DFT results

When Ti8O13 in R-3 is calculated with DD-RSH-CAM, the theoretical VBM–CBM gap is 0.51 eV. When Li5NCl2 in R-3m is calculated with HSE, the theoretical VBM–CBM gap is 3.10 eV. When CuBa2GeSi2 in Pmm2 is calculated with r²SCAN+rVV10, the theoretical VBM–CBM gap is 0.00 eV. We ran an optimally tuned hybrid with spin-orbit coupling on ZnCu2SiSeS3 in Cm and found that its theoretical VBM–CBM gap is 2.59 eV.